Simulation summary

Calculations on a free-standing (111) film of 6 cation layers cut from monoclinic (P21/c) ZrO2 (bare, doped with 1 Si for Zr per 49 Å² cell, dopants in the outermost cation layer) with r2SCAN+rVV10 (remark: not checked against measurements) yield an avg. effective CN of Si of 3.9, a mean distance from Si to its bonded neighbours of 1.644 angstrom, an average Bader effective charge of Si of 3.19 e and a mean per-bond change in bond vector at large distances from the dopants of 0.02 angstrom.

Calculations on the (F_i–Sc_Si) defect complex in 4H-silicon carbide (space group P63mc) (4H host, nearly Cs-symmetric S = 1/2 center at the silicon k site, net charge +1) with HSE06 yield a total spin-up minus spin-down population of the C atoms of 0.86 electrons, a total spin-up minus spin-down population of the F atoms of 0.02 electrons, a total spin-up minus spin-down population of the Sc atoms of 0.09 electrons and a total spin-up minus spin-down population of the Si atoms of 0.03 electrons.

Calculations on the reaction Li(PEt3)* + F* → Li vacancy + LiF(PEt3)(g) at a top Li atom (originally bonded to 5 F) on (100) LiF surface (1.18 nm² surface cell) with RPBE//r2SCAN+rVV10 (remark: not checked against measurements) yield an energy cost of releasing the etch product from the surface into the gas phase of 2.36 eV.

With HSE06, we obtain for W on Hf's site in HfO2 (space group Pca21) (net spin 3 μB at charge -1 and 2 μB at charge -2) (remark: one charge is never the lowest (negative U); from an extrapolated curve; such values missed their lab check) a lattice relaxation energy in charge state -2, starting from the relaxed structure of charge state -1 of 1.25 eV and a dimensionless Huang–Rhys coupling constant S for the defect relaxing in charge state -2 from its charge -1 geometry of 47.

With r2SCAN with HSE06 band edges, we obtain for a B atom occupying a Zn lattice site in S₃SeZn₄ (space group P4̄3m, No. 215) (alloy with ordered site occupancies) (remark: such peaks were too low in GaN; this method missed its lab check on levels) an emission maximum assuming radiative hole capture by a center of charge -1 of 1.39 eV.

With PBEsol, we obtain for the 8-formula-unit BaTiO3 perovskite supercell with 4 Sr substituted for Ba and 4 Zr for Ti (stress-free P1 structure, one SQS configuration, axes of the pseudocubic cell with a ≤ b ≤ c) (remark: not checked against measurements; the cell is polar, so this may be a frozen ferroelectric's response; includes local shifts around the defects) an ionic polarisation using formal charges of 14.4 μC/cm².

With harmonic transition-state theory on RPBE//rev-vdW-DF2, we obtain for Al(CH3)2Cl(ads) → Al(CH3)2(ads) + Cl(ads) on Al-terminated RuAl(100), CH3-precovered at 6.5 nm⁻² (surface cell area 1.07 nm²) (remark: an adsorbed state may be short-lived; the saddle has no imaginary mode on a rigid slab; the layer rearranges into a higher form than its reference, and a lower one may exist; may be too fast, as any rise to the separated fragments isn't counted; the reactant is unbound in this method, so this means little) a base-10 logarithm of the forward reaction rate constant in s⁻¹ at 200 °C of -17.0, a base-10 logarithm of the forward reaction rate constant in s⁻¹ at 300 °C of -12.4 and a base-10 logarithm of the forward reaction rate constant in s⁻¹ at 400 °C of -9.2.

Calculations on GaAs(110) + 5.9 F/nm² (adsorbed on the bare surface) (1.35 nm² surface cell) with HSE06//r2SCAN+rVV10 (remark: a rebuilt layer, which a real surface needn't reach; r2SCAN+rVV10 missed its lab check on level shifts) yield an E_vac(modified) − E_vac(unmodified), each relative to the potential deep in the slab of 1.71 eV.

With PBEsol, we obtain for polar Pca2₁ ZrO2 containing La on 12.5% of cation sites together with compensating O-site vacancies on 3.12% of O sites (in-plane lattice fixed to the polar phase's (111) plane at 0% biaxial strain, most stable orientation of this phase, one Zr28La4O62 special quasirandom structure) (remark: not checked against measurements; the polar phase is strongly distorted; the best-oriented polar phase is strongly distorted) a ΔE relative to the polar Pca2_1 film of 0.0 meV per formula unit.

Calculations on CH3CCH3* → CH3CCH2* + H* on the Al-terminated NiAl(100) surface with r2SCAN+rVV10//rev-vdW-DF2 (remark: the same calculation in rev-vdW-DF2 missed its lab check) yield an activation energy (Ea) relative to the adsorbed reactant state of 0.97 eV.

Calculations on the CN/CoAl(110) adsorption system (Al/Co-terminated, 6.6 Al(CH3)/nm² preadsorbed) (surface cell area 0.91 nm²) with RPBE//rev-vdW-DF2 (remark: the same calculation in rev-vdW-DF2 missed its lab check on clean surfaces; the program warned about an electronic state) yield an energy of formation from CH4(g), NH3(g) and H2(g) of 3.18 eV and a shift in adsorption energy vs. the clean surface (positive if weaker) of 0.95 eV.

Calculations on a shorted capacitor of polar (Pca21) Hf0.5Zr0.5O2 (001) between O-ended RuO2(100) electrodes (8 cation planes thick, ordered alloy, rutile RuO2 strained to fit the film, abrupt single-domain model, polarization counted from cubic fluorite, with 1/2 H added for each outermost cation at its top interface, at the top electrode) with r2SCAN+rVV10 (remark: this method missed its lab check; an electrode reconstructed; sensitive to spin; includes any change in the interface's bonding) yield a change in electron barrier height on polarisation reversal (pointing away from the electrode minus towards it) of 0.89 eV and a λ_eff of 0.106 angstrom.

Calculations on the band of the bend of OH bonded to Si (mixed with the Si-O stretch of OH bonded to Si; motion of the slab's own bonds; the lower in wavenumber of 2 such; one mode per cell) at the reacting site before the step O-SiMe3* + Si2Cl6 → O-Si(SiCl3)Cl2* + SiMe3Cl (earlier: SiMe3(NMe2) binds at O-H and loses NMe2 as HNMe2; SiCl3 = trichlorosilyl) on α-cristobalite SiO2(101) with 4.9 single silanols per nm² (1.6 nm² cell) with PBEsol (remark: not checked against measurements; rough, from few k-points) yield an in-plane infrared intensity Ix + Iy per cell of 72 km/mol.

With LAK on r2SCAN geometries, we obtain for an O atom (bonded to 2 In and 1 Ga; 3.26 Å from the defect) at an O vacancy holding one H (charge -1; as H on metal; the missing O was bonded to 1 In, 1 Ga and 1 Zn; nearest metals Ga at 1.7 Å, Zn at 1.7 Å, In at 2.4 Å, Ga at 2.6 Å and In at 2.9 Å) in non-crystalline InGaZnO4 (remark: such values missed their lab check; a learned potential made the glass; it may ionize in a larger cell; metals trap two of the electrons, and in HSE06 such forms are almost never as stable as charge +1) a ¹⁷O quadrupole coupling constant (C_Q) of 5.04 MHz.

With RPBE//r2SCAN+rVV10, we obtain for the ligand transfer Cl* + Hacnac → acnac* + HCl (acnac = 4-iminopent-2-en-2-olate), which hands acnac to a top Cu atom (originally bonded to 3 Cl) on (110) CuCl surface (1.60 nm² surface cell) (remark: not checked against measurements; the whole slab distorted, so it may not be the real surface) a ΔE (separated reactants → separated products, most stable surface structure found) of 1.27 eV.

Calculations on AlH3* + CuCl* → AlH3Cl* + Cu* on Al/Cu-terminated η2-CuAl(001) (b < c < a setting) with RPBE//rev-vdW-DF2 (remark: a lower path, on which other bonds change too, may exist) yield a barrier height from the separately adsorbed reactants of 0.79 eV.

With PBEsol, we obtain for the band of the antisymmetric deformation of CH3 bonded to N (the higher in wavenumber of 2 such; one mode per cell) at the reacting site after the step NMe2* → MeN=CH2* + H* (earlier: NMe2 is adsorbed alone) on clean Ru(0001) (cell area 1.0 nm²) (remark: not checked against measurements; the product may have lower forms) a surface-normal component of the infrared intensity per cell of 4.2 km/mol.

Calculations on an O atom (bonded to 4 Zn; 3.05 Å from the defect) at interstitial H (charge -1; as a hydroxyl; nearest metals Zn at 2.2 Å, Zn at 2.4 Å, Zn at 2.5 Å, Zn at 2.5 Å and Zn at 2.6 Å) in indium zinc oxide (amorphous, 1 In per 2 Zn) with r²SCAN (remark: not checked against measurements; a learned potential made the glass; it may ionize in a larger cell; metals trap two of the electrons, and in HSE06 such forms are almost never as stable as charge +1; includes a lasting rearrangement of the glass; without the cell's charged background, about 0.2 eV higher per unit of positive charge; with the core hole its sign may differ) yield an O 1s BE shift (initial state only) vs. mean O BE of the defect-free film of -0.05 eV and a ΔEB(O 1s, initial state) with respect to the same site in the defect-free cell of 0.09 eV.

With PBEsol, we obtain for the step edge parallel to [1-10] between (110) terraces of cubic rhodium (Rh) (space group Fm-3m) (no reconstruction, monolayer-high, from the (7 7 -1) vicinal surface with 13.2 Å wide terraces) (remark: the same calculation in r2SCAN+rVV10 missed its lab check; not converged with the slab's thickness or the k-mesh) a step energy per repeat unit along the edge of 1 meV and a formation energy per unit length of step edge of 0.6 meV/Å.

Calculations on an Al atom (in CH3AlCl; bonded to C and Cl, and to 2 N and Ga of the surface) of reacted AlMe2Cl (split into CH3AlCl (on Ga and N) and CH3 (on Ga)) on bare GaN(10-10) (coverage 1.01 per nm²) with PBEsol ΔSCF on r2SCAN+rVV10 geometries (remark: its lab check passed, but had no case like this; its calibration, in a metal, may not carry over; other products may be lower) yield a BE(Al 2p3/2) relative to E_vac of the surface prior to adsorption (single-line experimental calibration) of 78.79 eV.

Calculations on an O atom (bonded to 3 In and 1 Ga; 3.69 Å from the defect) at interstitial H (charge +1; as a hydroxyl; nearest metals Zn at 2.5 Å, In at 2.5 Å, Ga at 2.7 Å, In at 2.7 Å and In at 2.9 Å) in amorphous In-Ga-Zn-O (In:Ga:Zn = 2:1:1) with HSE06 on r2SCAN geometries (remark: such values missed their lab check; a learned potential made the glass; includes a lasting rearrangement of the glass) yield a ¹⁷O quadrupole coupling constant (C_Q) of 2.14 MHz.

With PBEsol on HSE06 geometries, we obtain for a Co_Si center in sinoite (disilicon dinitride oxide) (Q = +1, S = 3, ~C1) (remark: not a gapped ground state in this method) a total spin-up minus spin-down population of the Co atoms of 2.94 electrons, a total spin-up minus spin-down population of the N atoms of 2.32 electrons, a total spin-up minus spin-down population of the O atoms of 0.60 electrons and a total spin-up minus spin-down population of the Si atoms of 0.14 electrons.

With HSE06, we obtain for interstitial Au in rhombohedral Bi2Te3 (space group R-3m) (remark: a lower state may be missing; a charge may not be stable; a further charge may be stable; this method missed its lab check) a maximum stable charge state of 3 e.

With r2SCAN+rVV10, we obtain for the reaction Nb-O + NH3 → Nb-NH2 + H-O of one molecule with one Nb-O bond in glassy Nb2O5 (one typical bond, r = 2 Å, θ(Nb–O–Nb) = 148°, nearest neighbors of attacked Nb: 6 O, of leaving O: 2 Nb) (remark: a learned potential made the glass) a theoretical band gap Eg at Γ of the pristine host (no molecule present) of 3.10 eV and a theoretical Eg(Γ) of the cell in the reactant complex of 3.12 eV.

Calculations on an O atom (bonded to 1 Ga and 3 Zn; 3.98 Å from the defect) at interstitial H (charge -1; as a hydroxyl; nearest metals Zn at 2.2 Å, Zn at 2.4 Å, Zn at 2.4 Å, Zn at 2.4 Å and Zn at 2.7 Å) in amorphous Ga-Zn oxide (Ga:Zn = 1:2) with r²SCAN (remark: such values missed their lab check; a learned potential made the glass; metals trap two of the electrons, and in HSE06 such forms are almost never as stable as charge +1; includes a lasting rearrangement of the glass) yield a ¹⁷O quadrupole coupling constant (C_Q) of -3.12 MHz and a η (EFG) of 0.77.

Calculations on SiH2I2 adsorbed on Si(110), with one H on each top Si atom (coverage 0.80 per nm², intact) with ωB97M-V//r2SCAN+rVV10 (remark: not checked against measurements) yield an adsorption energy, defined as E(adsorbate/surface) − E(surface) − E(free adsorbate) of -0.47 eV.

Calculations on the Si–H cleavage reaction of SiF3-H with NH2O⁻ in water (3 additional explicit H₂O, etchant at 1 mol L⁻¹, associative reaction path) with LC-ωPBE-D3(BJ)/SMD//B3LYP-D4 (remark: this method missed its lab check) yield a free energy of activation ΔG_act (25 °C, max. rise from reactants or any prior minimum, even off-path) of 46.7 kJ/mol and a log10(k_Eyring/s⁻¹) per bond at 25 °C with 1 mol/L etchant of 4.6.

With G0W0@ωB97X-D3(BJ)//ωB97X-D3(BJ), we obtain for gaseous GaFBr2 (name: dibromofluorogallium) (remark: not checked against measurements) a binding energy of occupied level 8 counted down from the HOMO, degenerate levels counted once of 16.8 eV, a binding energy of occupied level 9 counted down from the HOMO, degenerate levels counted once of 24.6 eV, a binding energy of occupied level 10 counted down from the HOMO, degenerate levels counted once of 24.9 eV, a binding energy of occupied level 11 counted down from the HOMO, degenerate levels counted once of 28.4 eV and a binding energy of occupied level 12 counted down from the HOMO, degenerate levels counted once of 36.0 eV.

With r2SCAN+rVV10, we obtain for the TiN/Al0.67Sc0.33N/TiN stack in short circuit ((0001)-oriented wurtzite film, Ti-terminated (111) electrodes) (8 cation planes thick, ordered alloy with zigzag chains of the rarer cation, rock-salt TiN strained to fit the film, abrupt single-domain model, with W in place of the metal of the electrode's first plane at its top interface, at the top electrode) (remark: this method missed its lab check; the electrode is strained by up to 5.6%; an electrode reconstructed; includes any change in the interface's bonding) a change in electron barrier height on polarisation reversal (pointing away from the electrode minus towards it) of -0.71 eV and a λ_eff of -0.028 angstrom.

With r2SCAN+rVV10, we obtain for the ligand transfer F* + HBr → Br* + HF, which hands Br to a top Ga atom (originally bonded to 5 F) on GaF3(01-12) at its fivefold site (2.01 nm² cell) (remark: the saddle covers only a later part of the step) a ZPE correction to Ea, referenced to the start of the path of 0.04 eV and a ΔZPE of the transition state relative to the separated reactants of 0.11 eV.

Calculations on the reaction Mg* + 2 F* + H2O(g) → Mg vacancy + MgF(OH)(g) + HF(g) at a top Mg atom (originally bonded to 5 F) on (110) MgF2 surface (1.58 nm² surface cell) with rev-vdW-DF2//r2SCAN+rVV10 (remark: r2SCAN+rVV10 missed its lab check on which materials etch) yield an overall reaction energy per removed atom of 6.09 eV.

Calculations on the bond-breaking step N2H4* → NH2NH* + hydrogen adatom on molybdenum (110) with a preadsorbed N(CH3)2 density of 2.7 nm⁻² (surface cell area 1.12 nm²) with r2SCAN+rVV10//rev-vdW-DF2 (remark: the same calculation in rev-vdW-DF2 missed its lab check on clean surfaces' barriers; any barrier to entering the layer is left out) yield an energy of the activated complex relative to the reactant in the gas phase of -1.05 eV.